Relaxed structures from a DFT study of these cases:
- N on O's site with added F near the interface of amorphous SiO2 on amorphous InGaZnO4
- N on O's site near the interface of amorphous SiO2 on amorphous InGaZnO4

They can include metastable forms and reference structures, such as a clean host or a free molecule. Learned potentials proposed many of the starting structures, and made any amorphous part.

A periodic cell (FGa20In20NO149Si35Zn20, charge +3, net moment 1 μB), relaxed in r2SCAN:
246
Lattice="11 0 0 0 11 0 0 0 26.3236" pbc="T T T"
O 6.915 4.563 0.03
Si 9.34 10.109 0.058
O 4.739 10.324 0.093
O 7.652 9.998 0.204
O 9.835 0.571 0.364
O 6.743 1.919 0.449
Zn 8.879 2.139 0.414
Zn 0.507 5.883 0.353
O 1.588 7.557 0.498
O 2.179 2.53 0.648
O 4.666 3.789 0.57
Ga 6.282 0.173 0.712
O 2.104 10.427 0.793
In 5.437 5.826 0.916
O 9.616 6.08 0.932
O 6.643 7.521 1.153
O 10.041 9.102 1.158
In 8.648 7.63 1.775
Ga 0.949 8.87 1.789
O 9.074 3.319 1.948
Zn 3.039 3.904 1.866
O 1.122 4.826 1.99
In 1.972 1.08 2.124
O 6.056 10.822 2.5
Ga 10.685 3.776 2.63
O 4.311 5.46 2.67
Zn 4.616 9.44 2.673
O 2.764 8.536 2.832
O 0.511 2.223 3.14
Zn 7.839 2.525 3.106
O 0.064 7.652 3.097
O 0.738 10.393 3.079
O 5.995 2.882 3.178
O 3.185 2.584 3.376
O 3.537 10.987 3.383
Zn 0.91 5.998 3.556
O 8.177 8.573 3.599
Zn 3.719 7.046 3.686
Zn 7.506 10.358 3.739
Ga 5.506 4.534 3.805
O 6.988 5.637 3.84
O 8.565 0.97 4.029
In 5.077 1.238 4.044
Ga 2.221 9.915 4.101
O 10.326 4.743 4.26
O 5.145 8.296 4.335
In 10.641 0.862 4.384
Zn 6.838 7.417 4.723
In 9.894 8.108 4.737
O 2.392 6.134 4.834
Ga 2.546 2.268 5.093
O 1.637 0.659 5.349
In 8.375 4.928 5.276
O 6.392 10.977 5.299
O 4.743 4.676 5.489
O 7.18 3.248 5.636
O 10.242 10.059 5.606
O 2.179 9.044 5.674
O 8.499 6.956 5.823
O 4.216 1.939 5.899
O 10.069 2.136 6.023
Zn 10.912 3.886 5.988
Zn 5.266 9.388 6.007
O 1.818 3.644 6.115
In 7.89 1.339 6.222
O 0.073 7.215 6.209
Ga 1.862 7.355 6.155
Ga 3.131 4.962 6.357
Ga 5.57 3.511 6.739
N 9.625 10.601 6.668
O 6.233 8.016 7.147
O 9.465 4.777 7.191
In 1.956 10.507 7.174
O 4.091 10.193 7.258
O 2.87 6.496 7.401
Ga 9.891 6.594 7.494
O 6.021 1.864 7.624
O 10.575 10.932 7.606
Ga 4.438 0.918 7.681
O 6.452 4.867 7.822
O 3.864 3.955 7.911
Zn 10.355 1.991 7.99
F 7.376 10.649 8.002
O 2.624 1.228 8.234
Ga 7.457 8.767 8.235
O 8.451 2.165 8.264
O 9.165 8.129 8.306
Zn 5.579 6.6 8.396
Ga 2.412 2.996 8.634
Ga 7.879 3.942 8.625
O 1.453 9.091 8.667
O 0.575 3.267 8.824
O 0.274 6.285 8.825
Zn 10.534 9.295 8.839
Ga 6.853 1.286 9.309
In 2.244 7.093 9.394
O 4.335 7.671 9.518
O 5.053 0.53 9.615
Ga 10.748 4.739 9.66
Zn 4.973 4.124 9.833
O 8.891 4.917 9.85
O 6.686 3.111 9.953
O 6.974 8.883 9.998
In 4.941 9.505 10.18
O 3.297 3.039 10.318
O 6.137 5.875 10.49
O 10.472 10.392 10.531
O 3.306 5.632 10.604
Zn 1.371 9.827 10.59
O 7.716 0.565 10.794
In 3.533 1.222 11.25
Ga 7.86 5.749 11.229
O 3.15 10.18 11.188
O 0.489 4.934 11.34
O 1.506 7.996 11.264
In 8.486 9.649 11.27
O 9.69 2.506 11.367
Ga 4.686 6.598 11.414
Zn 2.334 4.235 11.553
Ga 10.651 0.985 11.721
O 8.902 7.197 11.719
O 1.381 1.569 11.903
In 7.626 2.428 11.857
O 5.513 2.07 12.19
O 4.847 8.339 12.175
In 0.236 6.816 12.427
Zn 10.41 3.831 12.587
O 7.566 4.464 12.562
In 2.783 8.833 13.019
O 4.56 5.568 13.114
O 7.657 9.384 13.145
O 9.908 10.884 13.065
O 3.551 1.027 13.398
O 2.415 4.088 13.493
O 2.212 6.771 13.517
Si 5.115 1.397 13.646
Zn 8.547 7.681 13.648
O 10.182 5.468 13.659
O 10.43 8.319 13.65
Ga 5.808 9.028 13.701
O 1.348 10.144 13.751
O 5.894 10.971 13.764
O 8.22 1.948 14.014
In 6.059 4.274 14.037
Si 3.122 5.497 13.976
Si 10.797 9.851 14.017
In 1.827 1.997 14.058
O 10.795 2.592 14.051
Zn 7.834 0.069 14.156
O 6.627 7.505 14.444
O 4.12 9.053 14.672
O 5.396 2.501 14.753
Si 9.445 2.494 14.959
Si 9.79 5.394 15.233
O 9.067 3.975 15.488
O 3.506 5.536 15.533
O 8.71 6.604 15.516
O 10.228 10.073 15.529
O 6.46 5.188 15.757
Si 7.052 6.647 15.771
O 2.079 1.992 16.036
O 0.117 5.577 16.102
O 9.743 1.547 16.222
Si 4.051 9.632 16.22
O 5.368 10.557 16.338
O 7.87 10.793 16.392
O 2.726 10.474 16.537
Si 9.495 0.004 16.624
O 4.412 3.648 17.092
Si 3.639 5.043 17.083
O 6.676 7.425 17.119
Si 2.455 0.963 17.193
Si 6.509 0.142 17.297
O 4.233 8.435 17.265
O 6.318 1.729 17.479
Si 0.615 5.469 17.638
O 2.133 4.919 17.673
Si 4.96 2.464 18.02
O 4.524 6.037 18.009
Si 5.293 7.448 17.985
O 3.786 1.35 18.053
O 9.922 10.709 18.128
O 0.568 6.973 18.242
O 1.255 0.869 18.264
O 10.591 4.509 18.442
O 6.55 10.417 18.731
Si 10.875 0.679 19.048
O 10.033 2.046 19.235
O 5.785 7.997 19.432
O 5.341 3.051 19.48
O 2.589 8.08 19.585
Si 10.321 3.553 19.72
Si 1.136 7.367 19.696
Si 5.899 9.552 19.938
O 4.359 9.937 20.281
O 3.103 4.007 20.438
O 0.16 0.018 20.477
O 1.298 6.007 20.542
O 0.15 8.389 20.467
O 0.637 3.489 20.648
O 9.083 4.12 20.624
Si 4.678 3.849 20.704
Si 3.314 8.833 20.831
O 5.249 5.361 20.875
Si 1.742 4.561 21.077
Si 0.581 9.713 21.313
O 6.734 9.779 21.287
O 2.166 9.624 21.646
O 4.014 7.676 21.745
O 4.915 3.033 22.081
Si 4.991 6.428 22.061
Si 8.796 3.979 22.208
O 6.446 6.996 22.433
O 7.517 3.046 22.485
O 1.892 4.726 22.68
O 10.839 9.776 22.728
O 8.875 8.043 22.822
Si 6.758 10.392 22.799
O 6.072 0.851 22.881
O 10.154 3.435 22.9
Si 6.103 2.448 22.995
O 8.514 5.412 22.98
O 8.34 10.617 23.129
Si 7.835 6.882 23.196
O 4.355 5.597 23.331
Si 9.43 9.462 23.395
Si 2.916 5.06 23.868
O 6.066 9.416 23.867
O 5.821 2.897 24.538
Si 10.571 3.456 24.459
O 0.738 2.376 24.747
O 3.001 3.686 24.741
O 2.352 6.315 24.768
O 7.577 6.918 24.82
O 2.87 9.09 25.037
O 9.683 9.375 24.987
O 2.976 0.909 25.087
O 10.883 4.952 25.062
O 9.123 3.192 25.198
Si 2.247 2.371 25.351
In 8.719 5.268 25.589
In 6.2 8.453 25.61
Si 2.789 7.587 25.679
Si 3.16 10.476 25.86
Si 5.974 3.236 26.099
O 4.335 7.293 26.171

A periodic cell (FGa20In20NO149Si35Zn20, charge +2), relaxed in r2SCAN:
246
Lattice="11 0 0 0 11 0 0 0 26.3236" pbc="T T T"
O 6.88 4.541 0.097
Si 9.289 10.075 0.093
O 7.595 9.995 0.199
O 4.613 10.318 0.204
O 9.78 0.537 0.423
O 6.678 1.903 0.422
Zn 8.829 2.111 0.433
Zn 0.485 5.825 0.423
O 1.557 7.497 0.547
O 4.602 3.797 0.556
Ga 6.211 0.161 0.7
O 2.096 2.515 0.66
O 1.947 10.395 0.803
In 5.424 5.823 0.966
O 9.61 6.041 1.034
O 6.718 7.46 1.172
O 9.981 9.049 1.174
Ga 0.874 8.813 1.843
Zn 3.013 3.891 1.88
O 9.07 3.3 1.961
In 8.689 7.57 1.989
In 1.828 1.053 2.118
O 1.101 4.788 2.062
O 6 10.864 2.488
Zn 4.535 9.474 2.612
Ga 10.672 3.721 2.696
O 4.31 5.468 2.703
O 2.639 8.524 2.846
Zn 7.803 2.548 3.128
O 5.968 2.961 3.164
O 10.911 7.601 3.152
O 0.599 10.296 3.173
O 3.427 0.001 3.268
O 0.446 2.149 3.255
O 3.116 2.579 3.358
Zn 0.837 5.986 3.641
Zn 3.692 7.074 3.671
O 8.188 8.634 3.743
Ga 5.546 4.606 3.847
Zn 7.385 10.372 3.789
In 4.959 1.305 3.944
O 6.984 5.77 3.928
O 8.471 0.987 4.033
Ga 2.175 9.94 4.112
O 5.093 8.36 4.247
O 10.335 4.693 4.316
In 10.525 0.771 4.507
O 2.392 6.131 4.829
Zn 6.823 7.519 4.901
In 9.97 8.319 4.891
Ga 2.424 2.23 5.052
O 6.189 0.066 5.237
O 1.593 0.575 5.327
In 8.43 5.019 5.287
O 4.73 4.67 5.507
O 7.219 3.358 5.599
O 2.434 9.057 5.687
O 4.06 1.814 5.824
O 8.662 6.993 5.912
Zn 5.137 9.467 5.928
O 9.991 2.111 6.072
O 1.779 3.628 6.091
Zn 10.873 3.83 6.095
N 10.007 10.232 6.07
In 7.769 1.369 6.189
Ga 1.968 7.381 6.16
O 0.187 7.317 6.274
Ga 3.107 4.92 6.37
O 8.659 10.291 6.412
Ga 5.695 3.731 6.786
O 6.336 8.111 6.872
O 9.488 4.783 7.24
In 2.004 10.488 7.188
O 10.745 10.65 7.284
O 2.909 6.462 7.397
O 5.983 2.048 7.529
Ga 9.964 6.613 7.501
O 4.198 10.207 7.464
Ga 4.415 1.063 7.566
Ga 7.684 9.017 7.75
O 6.591 5.029 7.823
O 3.848 3.935 7.919
Zn 10.322 1.787 7.963
F 7.001 10.844 7.978
O 2.6 1.229 8.187
O 8.435 2.166 8.273
O 9.21 8.119 8.366
Zn 5.933 6.849 8.535
Ga 7.969 3.988 8.6
Ga 2.388 2.97 8.658
O 1.57 9.035 8.665
Zn 10.646 9.271 8.713
O 0.538 3.175 8.789
O 0.35 6.219 8.817
Ga 6.825 1.379 9.265
In 2.315 7.043 9.383
O 4.383 7.674 9.489
O 6.906 8.854 9.514
O 5.02 0.736 9.564
In 4.847 9.648 9.607
Ga 10.803 4.678 9.651
Zn 4.924 4.184 9.809
O 6.676 3.204 9.911
O 8.964 4.872 9.893
O 3.265 3.017 10.329
O 10.495 10.39 10.436
O 6.252 5.996 10.481
O 3.457 5.599 10.584
Zn 1.401 9.796 10.57
O 7.724 0.551 10.697
In 8.363 9.502 10.893
O 3.222 10.16 11.039
In 3.592 1.192 11.242
Ga 7.94 5.758 11.221
O 1.565 7.962 11.246
O 0.563 4.905 11.329
O 9.748 2.47 11.35
Ga 4.777 6.669 11.398
Zn 2.417 4.258 11.569
O 8.965 7.236 11.628
Ga 10.682 0.92 11.665
In 7.675 2.462 11.77
O 1.419 1.48 11.915
O 5.607 2.055 12.189
O 4.863 8.328 12.221
In 0.299 6.799 12.425
O 7.619 4.475 12.534
Zn 10.487 3.795 12.575
O 7.644 9.391 12.818
In 2.874 8.816 12.967
O 4.628 5.567 13.109
O 10.005 10.893 13.094
O 3.65 0.993 13.383
O 2.493 4.065 13.494
O 2.266 6.746 13.496
Zn 8.589 7.793 13.541
O 10.205 5.458 13.627
O 10.47 8.301 13.642
Zn 8.015 0.077 13.726
Si 5.213 1.394 13.651
Ga 5.854 9.088 13.651
O 1.422 10.082 13.756
O 6.03 10.992 13.826
O 8.274 1.967 13.932
In 1.883 1.948 14.026
In 6.131 4.277 14.017
Si 3.191 5.486 13.967
Si 10.865 9.824 14.027
O 10.859 2.603 14.067
O 6.824 7.715 14.501
O 5.443 2.523 14.746
O 4.178 9.093 14.667
Si 9.478 2.477 14.925
Si 9.824 5.374 15.21
O 9.075 3.959 15.449
O 3.538 5.548 15.533
O 10.251 10.035 15.521
O 8.794 6.597 15.555
O 6.464 5.317 15.673
Si 7.152 6.73 15.773
O 2.14 1.966 16.003
O 0.168 5.5 16.075
O 9.736 1.509 16.18
Si 4.098 9.638 16.219
O 5.385 10.588 16.386
O 7.902 10.727 16.525
O 2.759 10.455 16.564
Si 9.506 10.967 16.616
O 4.473 3.661 17.078
Si 3.689 5.052 17.076
Si 2.507 0.96 17.183
O 6.747 7.434 17.158
O 4.283 8.421 17.247
Si 6.543 0.141 17.344
O 6.371 1.74 17.508
Si 0.649 5.426 17.616
O 2.184 4.923 17.678
O 3.83 1.365 18.044
Si 5.005 2.474 18.014
O 4.576 6.037 18.014
Si 5.343 7.451 17.986
O 10.034 10.676 18.096
O 0.546 6.929 18.225
O 1.319 0.918 18.271
O 10.645 4.452 18.43
O 6.5 10.459 18.81
Si 10.939 0.659 19.027
O 10.062 2.003 19.229
O 5.786 8.004 19.45
O 5.338 3.069 19.485
O 2.546 8.039 19.587
Si 10.349 3.508 19.712
Si 1.085 7.339 19.686
Si 5.852 9.554 19.978
O 4.298 9.896 20.308
O 0.099 8.373 20.445
O 0.223 -0.001 20.459
O 3.109 4.074 20.461
O 9.092 4.062 20.594
O 1.222 5.992 20.558
O 0.651 3.456 20.666
Si 4.679 3.853 20.714
Si 3.27 8.773 20.843
O 5.304 5.34 20.921
Si 1.721 4.565 21.097
Si 0.551 9.68 21.309
O 6.648 9.767 21.357
O 3.974 7.612 21.747
O 2.121 9.531 21.687
O 4.884 3.002 22.075
Si 4.977 6.399 22.097
Si 8.771 3.959 22.174
O 7.49 3.026 22.46
O 6.395 7.022 22.515
O 1.858 4.737 22.7
O 10.779 9.784 22.707
O 8.838 8.042 22.841
O 10.112 3.432 22.914
O 8.483 5.412 22.87
Si 6.701 10.385 22.863
O 6.03 0.852 22.953
Si 6.077 2.452 23.005
Si 7.825 6.852 23.197
O 8.288 10.61 23.163
O 4.332 5.551 23.351
Si 9.39 9.463 23.412
Si 2.892 5.021 23.894
O 6.018 9.433 23.963
O 5.801 2.959 24.53
Si 10.507 3.45 24.478
O 2.95 3.624 24.731
O 0.664 2.356 24.761
O 2.36 6.261 24.829
O 7.601 6.851 24.826
O 9.655 9.382 25.003
O 2.885 0.864 25.118
O 10.834 4.936 25.105
O 2.808 9.046 25.089
O 9.061 3.185 25.219
Si 2.172 2.335 25.365
In 6.263 8.389 25.649
In 8.696 5.253 25.711
Si 2.768 7.545 25.739
Si 3.058 10.44 25.912
Si 5.922 3.24 26.107
O 4.328 7.294 26.231

A periodic cell (FGa20In20NO149Si35Zn20, charge +2), relaxed in r2SCAN:
246
Lattice="11 0 0 0 11 0 0 0 26.3236" pbc="T T T"
O 6.875 4.53 0.067
Si 9.297 10.072 0.091
O 4.669 10.289 0.104
O 7.604 9.973 0.195
O 9.783 0.533 0.43
O 6.69 1.886 0.43
Zn 0.452 5.812 0.424
Zn 8.837 2.111 0.453
O 1.537 7.488 0.514
O 4.609 3.761 0.554
Ga 6.224 0.142 0.704
O 2.116 2.482 0.662
O 2.011 10.377 0.798
In 5.386 5.799 0.924
O 9.563 6.045 0.968
O 6.614 7.477 1.149
O 9.976 9.042 1.179
Ga 0.886 8.781 1.827
Zn 3.014 3.849 1.888
In 8.597 7.571 1.861
O 9.071 3.287 1.986
O 1.093 4.747 2.037
In 1.867 1.014 2.127
O 5.992 10.815 2.486
Ga 10.685 3.675 2.709
O 4.298 5.429 2.687
Zn 4.569 9.415 2.688
O 2.68 8.479 2.839
O 10.979 7.546 3.091
Zn 7.802 2.538 3.155
O 5.955 2.903 3.168
O 0.635 10.267 3.152
O 0.47 2.108 3.26
O 3.441 10.954 3.323
O 3.117 2.532 3.374
Zn 0.873 5.931 3.62
O 8.119 8.559 3.646
Zn 3.707 7.026 3.691
Ga 5.53 4.557 3.825
Zn 7.434 10.346 3.752
O 6.969 5.707 3.925
O 8.49 0.965 4.015
In 4.983 1.248 3.986
Ga 2.179 9.869 4.114
O 10.361 4.662 4.32
O 5.093 8.306 4.316
In 10.53 0.735 4.501
In 9.908 8.174 4.747
O 2.393 6.09 4.836
Zn 6.816 7.465 4.902
Ga 2.411 2.176 5.066
O 6.273 0.005 5.25
In 8.445 4.971 5.269
O 1.537 0.525 5.391
O 4.719 4.601 5.496
O 7.248 3.305 5.583
O 2.459 9.022 5.698
O 9.902 10.046 5.688
O 4.029 1.702 5.83
O 8.629 6.953 5.866
Zn 5.192 9.452 5.986
O 10.042 2.057 6.096
O 1.79 3.59 6.101
Zn 10.882 3.785 6.12
Ga 1.94 7.352 6.146
In 7.834 1.334 6.219
O 0.156 7.35 6.231
Ga 3.111 4.893 6.383
Ga 5.745 3.733 6.765
N 9.074 10.45 6.787
O 6.414 8.143 6.92
O 9.507 4.786 7.225
In 2.053 10.465 7.188
O 2.913 6.463 7.383
O 5.953 2.068 7.529
Ga 9.985 6.601 7.479
O 4.214 10.199 7.498
Ga 4.409 1.064 7.606
O 6.595 5.062 7.788
Ga 7.776 9.06 7.783
O 10.005 10.813 7.826
O 3.815 3.922 7.931
F 6.993 10.894 7.971
Zn 10.253 1.806 8.065
O 2.58 1.211 8.21
O 8.379 2.264 8.284
O 9.21 8.006 8.425
Zn 5.986 6.894 8.544
Ga 7.939 4.053 8.63
O 1.494 9.094 8.639
Ga 2.35 2.958 8.653
O 0.51 3.182 8.799
O 0.405 6.209 8.778
Zn 10.591 9.226 8.814
Ga 6.813 1.441 9.261
In 2.348 7.046 9.37
O 4.4 7.707 9.478
O 6.967 8.941 9.546
O 5.014 0.768 9.582
Ga 10.816 4.704 9.646
In 4.896 9.672 9.646
Zn 4.866 4.163 9.788
O 6.631 3.269 9.927
O 8.981 4.901 9.903
O 3.214 3.016 10.332
O 6.33 6.109 10.475
O 3.518 5.597 10.571
Zn 1.404 9.812 10.592
O 10.5 10.355 10.6
O 7.706 0.625 10.701
In 8.381 9.61 10.942
O 3.225 10.174 11.043
Ga 7.983 5.804 11.241
O 1.583 7.955 11.21
In 3.573 1.21 11.262
O 0.573 4.935 11.324
O 9.754 2.473 11.384
Ga 4.824 6.688 11.393
Zn 2.423 4.294 11.566
O 9.037 7.248 11.673
Ga 10.684 0.93 11.758
In 7.673 2.498 11.784
O 1.421 1.497 11.958
O 5.597 2.103 12.205
O 4.888 8.361 12.203
In 0.277 6.838 12.409
O 7.626 4.509 12.537
Zn 10.502 3.82 12.575
O 7.674 9.432 12.86
In 2.891 8.823 12.958
O 4.647 5.603 13.108
O 10.011 10.943 13.222
O 3.651 1.014 13.4
O 2.515 4.091 13.489
O 2.276 6.768 13.481
O 10.231 5.472 13.637
Zn 8.611 7.824 13.564
Ga 5.869 9.112 13.648
Si 5.212 1.423 13.659
O 10.493 8.322 13.684
O 6.031 0.02 13.821
Zn 8.013 0.11 13.836
O 1.445 10.086 13.753
In 1.898 1.994 14.049
O 8.274 2.014 13.957
In 6.136 4.29 14.014
Si 3.205 5.516 13.961
O 10.871 2.64 14.079
Si 10.898 9.838 14.085
O 6.824 7.723 14.491
O 4.19 9.102 14.658
O 5.442 2.545 14.763
Si 9.493 2.507 14.94
Si 9.842 5.399 15.215
O 9.101 3.986 15.482
O 3.546 5.561 15.53
O 8.801 6.619 15.547
O 10.339 10.028 15.605
O 6.476 5.325 15.673
Si 7.157 6.742 15.764
O 2.133 1.986 16.028
O 0.182 5.543 16.082
O 9.761 1.521 16.18
Si 4.106 9.649 16.209
O 5.4 10.592 16.367
O 7.924 10.747 16.468
O 2.771 10.471 16.558
Si 9.533 10.984 16.631
O 4.479 3.668 17.083
Si 3.696 5.059 17.072
O 6.752 7.449 17.147
Si 2.506 0.966 17.194
O 4.288 8.434 17.24
Si 6.564 0.145 17.314
O 6.379 1.741 17.493
Si 0.663 5.456 17.62
O 2.191 4.929 17.675
Si 5.015 2.475 18.01
O 4.582 6.047 18.006
Si 5.348 7.46 17.975
O 3.834 1.371 18.051
O 9.99 10.715 18.138
O 0.59 6.96 18.229
O 1.313 0.901 18.279
O 10.642 4.5 18.438
O 6.541 10.448 18.772
Si 10.929 0.686 19.049
O 10.067 2.042 19.235
O 5.797 8.007 19.439
O 5.367 3.064 19.48
O 2.594 8.074 19.587
Si 10.345 3.55 19.715
Si 1.139 7.364 19.686
Si 5.897 9.558 19.956
O 4.354 9.921 20.318
O 3.113 4.024 20.428
O 0.148 8.391 20.448
O 0.211 0.026 20.483
O 1.293 6.01 20.548
O 9.097 4.108 20.613
O 0.647 3.485 20.662
Si 4.685 3.842 20.702
Si 3.312 8.808 20.848
O 5.269 5.344 20.905
Si 1.749 4.564 21.075
Si 0.581 9.702 21.314
O 6.725 9.769 21.315
O 2.158 9.582 21.674
O 3.997 7.64 21.76
O 4.893 3.005 22.071
Si 4.982 6.404 22.09
Si 8.783 3.97 22.194
O 7.494 3.045 22.461
O 6.424 6.996 22.47
O 1.891 4.712 22.677
O 10.815 9.768 22.718
O 8.859 8.036 22.849
Si 6.742 10.381 22.825
O 6.062 0.845 22.905
O 10.121 3.415 22.916
O 8.503 5.406 22.949
Si 6.088 2.443 22.992
Si 7.826 6.865 23.209
O 8.323 10.61 23.156
O 4.344 5.561 23.355
Si 9.419 9.458 23.415
Si 2.899 5.019 23.882
O 6.044 9.41 23.895
O 5.803 2.916 24.527
Si 10.519 3.424 24.481
O 2.953 3.633 24.741
O 0.681 2.337 24.761
O 2.327 6.267 24.778
O 7.566 6.88 24.831
O 9.682 9.384 25.005
O 2.909 0.861 25.1
O 10.839 4.913 25.098
O 2.802 9.043 25.056
O 9.071 3.154 25.216
Si 2.19 2.327 25.365
In 8.68 5.236 25.633
In 6.179 8.416 25.622
Si 2.738 7.539 25.698
Si 3.088 10.43 25.88
Si 5.931 3.213 26.101
O 4.292 7.265 26.183

A periodic cell (FGa20In20NO149Si35Zn20, charge +6), relaxed in r2SCAN:
246
Lattice="11 0 0 0 11 0 0 0 26.3236" pbc="T T T"
Si 9.323 10.039 0.119
O 7.626 9.927 0.224
O 4.627 10.192 0.279
O 6.717 1.825 0.401
Zn 8.839 2.068 0.429
Zn 0.492 5.666 0.415
O 1.598 7.327 0.536
O 9.773 0.487 0.57
O 2.183 2.515 0.631
O 4.679 3.725 0.56
Ga 6.232 0.092 0.723
In 5.471 5.741 0.92
O 9.589 5.902 0.878
O 1.955 10.329 0.889
O 6.703 7.402 1.149
O 10.042 8.965 1.147
In 8.692 7.445 1.838
Ga 0.873 8.552 1.823
Zn 3.051 3.868 1.884
O 9.057 3.174 2.014
In 1.99 1.066 2.078
O 1.087 4.635 2.071
O 5.962 10.828 2.52
Zn 4.495 9.411 2.608
Ga 10.692 3.548 2.696
O 4.292 5.394 2.66
O 2.551 8.436 2.879
O 10.857 7.298 2.958
O 0.45 1.927 3.176
Zn 7.779 2.415 3.151
O 5.949 2.821 3.185
O 3.104 2.514 3.42
O 3.348 10.902 3.351
O 8.183 8.568 3.59
Zn 0.822 5.803 3.675
Zn 3.685 6.989 3.668
O 0.306 9.863 3.654
Ga 5.504 4.491 3.799
Zn 7.365 10.278 3.762
O 6.954 5.637 3.858
In 4.958 1.183 4.01
O 8.478 0.873 4.123
O 5.108 8.271 4.233
Ga 2.101 9.808 4.181
O 10.345 4.466 4.348
In 10.523 0.686 4.522
In 10.015 8.288 4.612
Zn 6.857 7.444 4.742
O 2.37 6.047 4.843
Ga 2.424 2.104 5.118
In 8.393 4.916 5.207
O 6.237 10.938 5.287
O 1.536 0.474 5.448
O 4.68 4.523 5.45
O 7.177 3.245 5.627
O 8.655 6.957 5.712
O 2.647 8.951 5.712
O 4.058 1.691 5.889
Zn 5.155 9.34 5.986
O 0.157 7.341 6.107
O 9.696 10.03 6.144
In 7.766 1.305 6.236
O 9.969 1.889 6.2
O 1.756 3.482 6.209
Zn 10.81 3.67 6.154
Ga 1.946 7.34 6.177
Ga 3.075 4.85 6.304
Ga 5.626 3.601 6.769
O 6.311 8.007 6.994
N 10.665 10.092 6.988
O 9.411 4.758 7.153
Ga 9.873 6.62 7.265
In 2.117 10.325 7.252
O 2.847 6.344 7.399
O 5.973 1.896 7.601
O 4.298 10.134 7.582
Ga 4.385 0.974 7.651
O 6.485 4.987 7.731
F 7.672 10.659 7.699
O 3.865 3.859 7.87
O 10.494 10.826 7.963
Ga 7.554 8.808 8.064
Zn 10.165 1.876 8.191
O 2.568 1.142 8.277
O 8.318 2.271 8.358
Zn 5.68 6.688 8.4
O 9.139 7.953 8.373
Ga 2.323 2.95 8.505
Ga 7.879 4.09 8.58
O 1.593 8.896 8.581
O 0.484 3.193 8.785
O 0.187 6.207 8.757
In 2.266 7.025 9.337
Ga 6.684 1.56 9.377
O 4.336 7.674 9.489
O 4.936 0.73 9.72
Ga 10.739 4.651 9.674
O 6.895 9.151 9.747
Zn 4.776 4.195 9.821
In 4.786 9.627 9.822
O 8.901 4.93 9.878
O 6.547 3.353 9.961
Zn 10.19 7.542 9.964
O 3.122 3.045 10.249
Zn 1.031 9.707 10.265
O 6.228 6.121 10.42
O 3.41 5.635 10.588
O 10.366 10.588 10.679
O 7.576 0.827 10.812
O 0.927 7.824 10.916
In 8.362 9.916 11.019
O 2.867 10.082 10.996
In 3.182 1.144 11.052
Ga 7.866 5.852 11.194
O 0.495 4.971 11.338
Ga 4.757 6.771 11.346
O 9.761 2.584 11.404
Zn 2.328 4.279 11.518
O 8.949 7.329 11.508
In 7.731 2.668 11.844
Ga 10.641 1.023 11.87
O 1.337 1.708 11.99
O 4.865 8.545 12.086
O 5.723 2.565 12.49
Zn 10.445 3.921 12.633
O 7.68 4.663 12.582
In 0.432 6.829 12.65
O 7.709 9.559 12.946
In 2.932 9.158 12.993
O 3.625 1.083 13.142
O 4.668 5.724 13.056
O 9.958 0.077 13.351
O 2.404 7.006 13.382
O 2.459 4.295 13.457
Zn 8.616 7.878 13.497
Si 5.121 1.518 13.626
O 10.475 8.426 13.626
Ga 5.907 9.186 13.577
O 5.989 0.157 13.722
O 10.198 5.558 13.693
O 1.4 10.237 13.793
In 6.058 4.273 13.939
Si 3.248 5.676 13.908
Zn 7.96 0.234 14.047
In 1.927 2.167 14.012
O 8.249 2.158 14.062
O 10.869 2.747 14.113
Si 10.862 9.925 14.126
O 6.777 7.667 14.309
O 4.258 9.209 14.634
O 5.075 2.602 14.821
Si 9.512 2.602 15.021
Si 9.819 5.501 15.287
O 3.552 5.685 15.483
O 8.748 6.707 15.526
O 9.158 4.068 15.609
O 6.474 5.308 15.582
Si 7.096 6.76 15.648
O 10.367 10.026 15.669
O 2.238 2.132 15.98
O 0.177 5.731 16.099
O 9.844 1.561 16.2
Si 4.15 9.753 16.192
O 5.468 10.657 16.353
O 7.965 10.844 16.426
O 2.825 10.619 16.47
Si 9.584 0.03 16.662
Si 3.687 5.154 17.026
O 6.644 7.517 16.985
O 4.561 3.803 17.064
Si 2.553 1.081 17.155
O 4.239 8.553 17.242
Si 6.615 0.231 17.314
O 6.419 1.83 17.438
O 2.19 4.953 17.603
Si 0.685 5.555 17.626
Si 5.318 7.556 17.926
O 3.866 1.508 18.009
Si 5.08 2.586 17.982
O 4.527 6.156 17.979
O 1.312 1.018 18.175
O 10.007 10.779 18.179
O 0.688 7.04 18.265
O 10.658 4.594 18.43
O 6.597 10.552 18.777
Si 10.972 0.771 19.04
O 10.107 2.121 19.225
O 5.44 3.155 19.447
O 5.852 8.088 19.359
Si 10.378 3.636 19.705
Si 1.217 7.43 19.732
O 2.687 8.117 19.651
Si 5.956 9.615 19.935
O 4.423 9.982 20.331
O 0.377 0.121 20.448
O 3.163 4.086 20.361
O 0.232 8.482 20.465
O 0.692 3.553 20.632
O 9.135 4.173 20.62
O 1.351 6.076 20.595
Si 4.73 3.914 20.672
O 5.302 5.417 20.881
Si 3.395 8.87 20.906
Si 1.812 4.607 21.058
O 6.777 9.745 21.316
Si 0.67 9.795 21.321
O 2.235 9.651 21.723
O 4.104 7.72 21.817
O 4.933 3.053 22.027
Si 5.059 6.446 22.102
Si 8.832 3.972 22.192
O 7.527 3.075 22.457
O 6.523 7.007 22.459
O 1.986 4.679 22.659
O 10.841 9.902 22.688
O 6.077 0.855 22.814
O 8.962 8.06 22.847
Si 6.763 10.397 22.812
Si 6.112 2.452 22.946
O 10.162 3.354 22.884
O 8.595 5.4 23.016
Si 7.923 6.891 23.2
O 8.338 10.626 23.164
O 4.433 5.571 23.351
Si 9.473 9.504 23.402
Si 3.002 4.97 23.86
O 6.074 9.462 23.936
Si 10.61 3.332 24.432
O 5.824 2.862 24.496
O 0.778 2.258 24.712
O 3.06 3.56 24.691
O 2.404 6.181 24.788
O 7.649 6.911 24.82
O 10.918 4.825 25.048
O 9.731 9.458 24.996
O 2.79 8.976 25.141
O 2.962 0.782 25.186
O 9.177 3.07 25.207
Si 2.28 2.282 25.337
In 8.717 5.178 25.498
In 6.244 8.358 25.624
Si 2.796 7.444 25.718
Si 3.066 10.351 25.972
Si 5.972 3.164 26.064
O 4.361 7.217 26.195
O 6.941 4.47 26.32
